[HISS] an As dangling bond (backed by one Al, one Ga and one In) with added SH near the interface of Al2O3 on As-terminated In0.5Ga0.5As(001), 0.8 Å into the In0.5Ga0.5As from interface 2, the lower As-terminated (001) face of In0.5Ga0.5As against Al2O3 (remark: one site in one model; the site was built around H, so may be tight; a lower structure may be missing; the passivant also bonds to other atoms; includes a wider rearrangement of the stack; a nearby site is lower; a lower state of another sort isn't counted; not checked against measurements): Eb(SH) relative to the isolated SH radical, Eb > 0 if bound, EF = EC of In0.5Ga0.5As = 1.64 eV
[HSE06 on r2SCAN geometries] amorphous In-Ga-Zn oxide (In:Ga:Zn = 3:2:1), Ga atom (bonded to 5 O at 1.84 to 2.35 Å), defect-free, quenched sample 4 (remark: such values missed their lab check; a learned potential made the glass): ⁷¹Ga NMR quadrupolar coupling parameter C_Q = 23.7 MHz
[HSE06] o-hafnium(IV) oxide [No. 29], Al replacing Hf neighboring Ta replacing Hf, in its lowest form at each charge (remark: not checked against measurements): defect relaxation volume for q = 0 = -6.2 Å³, dE_f/dε for biaxial strain in the (001) plane, tension positive, q = 0 = 97 meV/%, slope of defect formation energy vs. axial tensile strain, uniaxial stress in the [100] direction, q = 0 = -18 meV/%
[a mean-field microkinetic model on RPBE//rev-vdW-DF2 (worse than guessing on published processes)] thermal ALD of W on W(110) from W((CH3)3CN)2(N(CH3)2)2, then CH3CH2I, then H2, doses: 10 Pa for 2 s then 100 Pa for 10 s then 100 Pa for 10 s, with 5 s purges (remark: this model missed its lab check; the model has no sink for the precursor's carbon, so any that stays limits growth; no growth of W, with solid WC favoured; that may be false, as this functional puts deposition too far uphill): net growth per cycle (GPC) of W at 100 °C = 0.00 atoms/nm², net growth per cycle (GPC) of W at 200 °C = 0.00 atoms/nm², net growth per cycle (GPC) of W at 300 °C = 0.00 atoms/nm², net growth per cycle (GPC) of W at 400 °C = 0.00 atoms/nm²
[HSE06 on r2SCAN geometries] amorphous InGaZnO_x (In/Ga/Zn molar ratio 3/1/1), In atom (bonded to 5 O at 2.06 to 2.17 Å), defect-free, quenched sample 5 (remark: such values missed their lab check, which had only other elements; a learned potential made the glass; the sign means little, as η is near 1): ¹¹⁵In C_Q = -193 MHz
[PBEsol on HSE06 geometries] baddeleyite (zirconium(IV) oxide), Ge replacing Zr neighboring La replacing Zr, charge 0, spin 1/2, about C1 symmetry, nucleus: Zr with 7 O at 2.02 to 2.37 Å, 2.13 Å from the atom with the most spin (remark: a lower, rearranged state exists; the isotropic part is numerically unsure by about 3 MHz; the isotropic part lacks core polarization): ⁹¹Zr Fermi contact term A_iso = 9.15 MHz
[r2SCAN-D4/SMD//B3LYP-D4] the aqueous cleavage of the Si-O bond of SiF3-OHf(OH)3 (a cluster model of a silicate of Hf) by water, 3 further explicit waters, in pure water, associative path (remark: this method missed its lab check; includes the metal's uptake of water; the metal may hold too few waters; forms with a further bridge, which can be much lower, were left out): free energy of adduct intermediate IM3 with respect to the isolated reactants at 25 °C = -32.4 kJ/mol, Gibbs free energy change from the separated reactants to the fourth intermediate (an adduct) at 25 °C = -25.1 kJ/mol, Gibbs free energy at 25 °C of the fifth transition structure (breaking Si–O bond) referenced to the infinitely separated reactants = -9.6 kJ/mol, G_rel of the product complex (25 °C, reference: infinitely separated reactants) = -47.9 kJ/mol
[r2SCAN] Ga2O3 in the amorphous state, Ga atom (with a share of the trapped electrons; neighbours O at 1.90, 1.92 and 1.93 Å; nearest metal Ga at 2.42 Å; 1.56 Å from the defect) at an O vacancy with one H 2.1 Å away (charge -1; as H on metal; the missing O was bonded to 3 Ga; the metals nearest to the vacant site are Ga at 1.4 Å, Ga at 1.6 Å, Ga at 2.2 Å, Ga at 3.2 Å and Ga at 3.6 Å) (remark: such values missed their lab check; a learned potential made the glass; metals trap two of the electrons): ⁷¹Ga NMR quadrupolar coupling parameter C_Q = 33.3 MHz, asymmetry ηQ of the quadrupole coupling tensor = 0.70
[r2SCAN+rVV10] bare Ir(111), band of the antisymmetric C-H stretch of CH2 bonded to C and Ir (one mode per cell) at the reacting site before the step Et* + H* → C2H6 (earlier: C2H6 dissociates at a bond to H), 1.0 nm² cell (remark: such values missed their lab check in r2SCAN+rVV10): vibrational frequency in the harmonic approximation = 3073 cm-1, fundamental frequency in the Morse oscillator model = 2937 cm-1, harmonic band position after H → D exchange = 2278 cm-1
[DD-r2SCAN] wurtzite gallium mononitride, B replacing Ga neighboring Li replacing Ga, net spin 1 μB at charge +1 and 0 μB at charge 0, in a metastable form at charge 0 (remark: the same atoms are lower as another defect): (+/0) thermodynamic transition level above the valence band edge = 1.81 eV, donor ionization energy (+/0) = 1.88 eV
[r2SCAN+rVV10] hydroxylated (101) face of α-cristobalite SiO2 with 4.9 OH nm⁻² present as single silanols, loss peak (mostly the O-H stretch of OH bonded to Si) in the infrared difference spectrum (after less before, reacting groups only, field normal to the surface, 20 cm-1 line width) of the step O-SiMe3* + MgCp2 → O-Mg(C5H5)* + Si(C5H5)Me3 (earlier: SiMe3(NMe2) binds at O-H and loses NMe2 as HNMe2), 1.6 nm² cell (remark: not checked against measurements; the product may have lower forms): per-cell reduction in infrared intensity IIR, from peak height as a single-line equivalent = 31 km/mol
[PBEsol ΔSCF on r2SCAN+rVV10 geometries] hydroxylated (0001) surface of hexagonal La2O3 with 10.0 OH groups per nm², surface O atom (bonded to 2 La, and to Ta of the adsorbate; 0.1 Å above the adsorbate-free surface's top heavy atom) beside the adsorbed product of the step O-H* + Ta(NMe2)5 → O-Ta(NMe2)4* + HNMe2, coverage 0.83 per nm² (remark: its lab check passed, but had no case like this; one of several forms of this termination; the surface is metastable, as it has a lower form; the product may have lower forms; a little less sure, as it converged slowly): EB(O 1s) (adsorbate-free surface E_vac = 0, calibrated to one experimental line) = 532.99 eV